DFT results

HSE06 on r2SCAN geometries predicts that an O atom (bonded to 2 In and 1 Zn; 3.86 Å from the defect) at interstitial H (charge -1; as a hydroxyl; nearest metals Zn at 2.5 Å, Zn at 2.6 Å, In at 2.6 Å, In at 2.8 Å and Ga at 2.9 Å) in glassy InGaZnO4 (remark: such values missed their lab check; a learned potential made the glass; metals trap two of the electrons, and in HSE06 such forms are almost never as stable as charge +1; includes a lasting rearrangement of the glass; the sign means little, as η is near 1) has a ¹⁷O NMR quadrupolar coupling parameter C_Q of 5.09 MHz.
RPBE-D3//r2SCAN+rVV10 gives Pt(MeCp)Me3 adsorbed on hydroxylated monoclinic HfO2(-111), with 2.3 terminal OH and 2.3 bridging OH per nm² (coverage 0.76 × 10¹⁴ cm⁻², molecular state) (remark: not checked against measurements) an adsorption energy, negative when adsorption is favourable of -0.90 eV.
transition-state theory on rev-vdW-DF2//r2SCAN+rVV10 gives the reaction O-H* + MoO2Cl2 → O-MoO2Cl* + HCl at a full inhibitor layer of (diethylamino)trimethylsilane (bound by SiMe3(NEt2) + H* → SiC3H9* + C4H11N; 2.8 per nm²), less one molecule per cell, on a-SiO2 with a surface OH coverage of 4.1 per nm² (10 Pa gas pressure, 1.45 nm² cell) (remark: not checked against measurements; one patch of a glass that a learned potential made; the slab has a lower form; with estimated vibrations) a log10 of the site-normalized net reaction rate in s⁻¹ at 250 °C, with competing channels neglected of -3.3, a log10 of the site-normalized net reaction rate in s⁻¹ at 400 °C, with competing channels neglected of -2.6 and a log10 of the site-normalized net reaction rate in s⁻¹ at 550 °C, with competing channels neglected of -2.1.
transition-state theory on optB88-vdW//r2SCAN+rVV10 gives the reaction Hf(NMe2)4 → C8H23HfN4* + H* (by C-H scission; Hf(NMe2)4 = tetrakis(dimethylamido)hafnium) at a full inhibitor layer of aniline (bound by aniline → C6H6N* + ½ H2; 1.9 per nm²), less one molecule per cell, on clean Ru(0001) surface (10 Pa gas pressure, 1.57 nm² cell) (remark: not checked against measurements; with estimated vibrations) an Arrhenius E_a of the reaction from the adsorbed state at 250 °C of 0.54 eV, a log10 k_fwd (k_fwd in s⁻¹, adsorbed reactant) at 250 °C of 7.9, a log10 of the back-reaction rate constant in s⁻¹ at 250 °C of 3.6 and a log10 of the reactive uptake coefficient at 250 °C of 0.0.